Task: estimate the GGA-PBE result for AgLi3Cl3Br (space group I4mm) (+2% uniaxial deformation along [110]).
Answer: lattice parameter a 5.233 angstrom, unit-cell edge length c 11.95 angstrom, density ρ 3.197 g/cm3, mean distance to the closest neighbouring atom 2.529 angstrom, minimum first-shell coordination distance d_min of Cl 2.401 angstrom and average transverse strain -0.949 %

Q: What does PBE+D3(BJ) give for SnTiS3Se (space group P3m1) (biaxial ε_∥ = -3%, (0001) plane)?
A: The lattice parameter a is 3.447 angstrom, the unit-cell edge length c is 11.76 angstrom, the density ρ is 4.690 g/cm3, the mean distance to the closest neighbouring atom is 2.490 angstrom, the minimum first-shell coordination distance d_min of Se is 2.565 angstrom and the maximum first-shell Se–neighbour separation r_max is 2.565 angstrom.

Q: What does GGA-PBEsol give for NbTa3TiC5 (space group R3m) (-3% uniaxial deformation along [0001])?
A: The lattice parameter a is 3.151 angstrom, the unit-cell edge length c is 37.08 angstrom, the density ρ is 11.62 g/cm3, the mean distance to the closest neighbouring atom is 2.192 angstrom, the minimum first-shell coordination distance d_min of Nb is 2.211 angstrom and the maximum first-shell Nb–neighbour separation r_max is 2.220 angstrom.

Q: What does GGA-PBE give for MnCoSr2O5 (space group P4/mmm) (+1.2% uniaxial deformation along [001])?
A: The lattice parameter a is 5.468 angstrom, the unit-cell edge length c is 3.827 angstrom, the density ρ is 5.356 g/cm3, the mean distance to the closest neighbouring atom is 2.073 angstrom, the minimum first-shell coordination distance d_min of O is 1.878 angstrom and the maximum first-shell O–neighbour separation r_max is 1.988 angstrom.

Task: estimate the GGA-PBE result for PbCaFeTaO6 (space group F-43m) (at 3 GPa).
Answer: lattice parameter a 7.779 angstrom, density ρ 8.186 g/cm3, mean distance to the closest neighbouring atom 2.083 angstrom, minimum first-shell coordination distance d_min of O 1.907 angstrom, maximum first-shell O–neighbour separation r_max 1.983 angstrom and (V − V_0)/V_0 -1.562 %

Task: estimate the PBE+D3(BJ) result for ZrSnSe2Te2 (space group P2/m) (remark: doubtful).
Answer: lattice parameter a 6.754 angstrom and angle between the a and c axes of the conventional cell 109.3 degrees

Q: What does r²SCAN give for Zn5Mg3O8 (space group Pm)?
A: The lattice parameter a is 7.639 angstrom, the unit-cell parameter b is 3.255 angstrom, the unit-cell edge length c is 7.642 angstrom, the density ρ is 4.628 g/cm3, the mean distance to the closest neighbouring atom is 1.967 angstrom and the angle between the a and c axes of the conventional cell is 94.83 degrees.

Q: What does GGA-PBE give for wurtzite SiGe (space group P63mc) (-1.5% uniaxial strain along [11-20])?
A: The lattice parameter a is 3.937 angstrom, the unit-cell edge length c is 6.515 angstrom, the density ρ is 3.861 g/cm3, the mean distance to the closest neighbouring atom is 2.404 angstrom, the minimum first-shell coordination distance d_min of Si is 2.404 angstrom and the maximum first-shell Si–neighbour separation r_max is 2.432 angstrom.

Task: estimate the r²SCAN result for Mo2Pt4NiSi5 (space group Pm).
Answer: lattice parameter a 5.485 angstrom, unit-cell parameter b 3.421 angstrom, unit-cell edge length c 9.376 angstrom, density ρ 11.06 g/cm3, mean distance to the closest neighbouring atom 2.424 angstrom and angle between the a and c axes of the conventional cell 91.66 degrees

Task: estimate the r²SCAN result for AlY2BN4 (space group Cm) (under 2.5 GPa pressure).
Answer: lattice parameter a 11.02 angstrom, unit-cell parameter b 3.395 angstrom, unit-cell edge length c 6.174 angstrom, density ρ 4.380 g/cm3, mean distance to the closest neighbouring atom 1.771 angstrom and minimum first-shell coordination distance d_min of Y 2.163 angstrom

Q: What does PBE+D3(BJ) give for FePSe3 (space group R-3) (-0.5% biaxial strain in the (0001) plane) (remark: doubtful)?
A: The lattice parameter a is 6.129 angstrom, the unit-cell edge length c is 17.22 angstrom, the density ρ is 5.758 g/cm3, the mean distance to the closest neighbouring atom is 2.303 angstrom, the minimum first-shell coordination distance d_min of Fe is 2.379 angstrom and the maximum first-shell Fe–neighbour separation r_max is 2.395 angstrom.

Q: What does r²SCAN give for PtCo3RuSi10 (space group Cm) (under 12 GPa pressure)?
A: The lattice parameter a is 12.23 angstrom, the unit-cell parameter b is 3.681 angstrom, the unit-cell edge length c is 9.276 angstrom, the density ρ is 6.557 g/cm3, the mean distance to the closest neighbouring atom is 2.248 angstrom and the average distance from the Pt site to its 8 nearest neighbors is 2.489 angstrom.